DFT results

Compound & Space group & Theory & Result \\
\hline
MgTi₃N₄ & Cmmm & r²SCAN & spin polarization of the current (negative for minority spin) 0.00 %; smallest unscreened plasma frequency for any polarisation direction 4.97 eV; largest principal plasma frequency 5.01 eV; ρ × λ 11.3 10⁻¹⁶ Ω m²; resistivity × electron MFP, best axis 11.1 10⁻¹⁶ Ω m²; resistivity–mean free path product along the least favorable axis 11.7 10⁻¹⁶ Ω m² \\
L10 MgIn & - & r²SCAN+rVV10 & spin polarization of the current (negative for minority spin) 0.00 %; r.m.s. velocity on the Fermi surface 14.78 10⁵ m/s; smallest unscreened plasma frequency for any polarisation direction 9.13 eV; ρ × λ 8.3 10⁻¹⁶ Ω m²; resistivity × electron MFP, best axis 8.1 10⁻¹⁶ Ω m²; resistivity–mean free path product along the least favorable axis 8.8 10⁻¹⁶ Ω m² \\
LiCa₂N₈ & P4/mmm & r²SCAN & spin polarization of the current (negative for minority spin) 0.00 %; smallest unscreened plasma frequency for any polarisation direction 2.14 eV; largest principal plasma frequency 4.49 eV; ρ × λ 13.7 10⁻¹⁶ Ω m²; resistivity × electron MFP, best axis 10.5 10⁻¹⁶ Ω m²; resistivity–mean free path product along the least favorable axis 36.7 10⁻¹⁶ Ω m² \\
LiCu2Sn & Fm-3m & r²SCAN & spin polarization of the current (negative for minority spin) 0.00 %; smallest unscreened plasma frequency for any polarisation direction 7.67 eV; largest principal plasma frequency 7.67 eV; ρ × λ 10.4 10⁻¹⁶ Ω m²; resistivity × electron MFP, best axis 10.4 10⁻¹⁶ Ω m²; resistivity–mean free path product along the least favorable axis 10.4 10⁻¹⁶ Ω m² \\
CoTiTe & F4̄3m & r²SCAN & spin polarization of the current (negative for minority spin) 26 %; smallest unscreened plasma frequency for any polarisation direction 2.84 eV; largest principal plasma frequency 2.84 eV; ρ × λ 13.7 10⁻¹⁶ Ω m²; resistivity × electron MFP, best axis 13.7 10⁻¹⁶ Ω m²; resistivity–mean free path product along the least favorable axis 13.7 10⁻¹⁶ Ω m² \\
BaNi₃Ge₂ & P6₃/mmc & r²SCAN & spin polarization of the current (negative for minority spin) 0.00 %; smallest unscreened plasma frequency for any polarisation direction 1.84 eV; largest principal plasma frequency 5.31 eV; ρ × λ 13.7 10⁻¹⁶ Ω m²; resistivity × electron MFP, best axis 9.9 10⁻¹⁶ Ω m²; resistivity–mean free path product along the least favorable axis 61.8 10⁻¹⁶ Ω m² \\
epsilon1-copper germanide & - & r²SCAN & spin polarization of the current (negative for minority spin) 0.00 %; smallest unscreened plasma frequency for any polarisation direction 6.21 eV; largest principal plasma frequency 7.64 eV; ρ × λ 9.9 10⁻¹⁶ Ω m²; resistivity × electron MFP, best axis 8.6 10⁻¹⁶ Ω m²; resistivity–mean free path product along the least favorable axis 11.5 10⁻¹⁶ Ω m² \\
SnF3 & P6/mmm & r²SCAN+rVV10 & spin polarization of the current (negative for minority spin) 0.00 %; r.m.s. velocity on the Fermi surface 5.05 10⁵ m/s; smallest unscreened plasma frequency for any polarisation direction 2.55 eV; ρ × λ 35.5 10⁻¹⁶ Ω m²; resistivity × electron MFP, best axis 27.7 10⁻¹⁶ Ω m²; resistivity–mean free path product along the least favorable axis 41.3 10⁻¹⁶ Ω m² \\
Y₃ZrN₄ & Cmmm & r²SCAN & spin polarization of the current (negative for minority spin) 0.00 %; smallest unscreened plasma frequency for any polarisation direction 4.67 eV; largest principal plasma frequency 5.02 eV; ρ × λ 19.2 10⁻¹⁶ Ω m²; resistivity × electron MFP, best axis 18.3 10⁻¹⁶ Ω m²; resistivity–mean free path product along the least favorable axis 20.6 10⁻¹⁶ Ω m² \\
Ba₂ZrNbO₆ & Fm3̄m & r²SCAN & spin polarization of the current (negative for minority spin) 0.00 %; smallest unscreened plasma frequency for any polarisation direction 3.42 eV; largest principal plasma frequency 3.42 eV; ρ × λ 22.1 10⁻¹⁶ Ω m²; resistivity × electron MFP, best axis 22.1 10⁻¹⁶ Ω m²; resistivity–mean free path product along the least favorable axis 22.1 10⁻¹⁶ Ω m² \\
MgCu₃ & Pm3̄m & r²SCAN & spin polarization of the current (negative for minority spin) 0.00 %; smallest unscreened plasma frequency for any polarisation direction 8.75 eV; largest principal plasma frequency 8.75 eV; ρ × λ 7.3 10⁻¹⁶ Ω m²; resistivity × electron MFP, best axis 7.3 10⁻¹⁶ Ω m²; resistivity–mean free path product along the least favorable axis 7.3 10⁻¹⁶ Ω m² \\
AgCd3 & Fm-3m & r²SCAN & spin polarization of the current (negative for minority spin) 0.00 %; smallest unscreened plasma frequency for any polarisation direction 8.43 eV; largest principal plasma frequency 8.43 eV; ρ × λ 12.0 10⁻¹⁶ Ω m²; resistivity × electron MFP, best axis 12.0 10⁻¹⁶ Ω m²; resistivity–mean free path product along the least favorable axis 12.0 10⁻¹⁶ Ω m² \\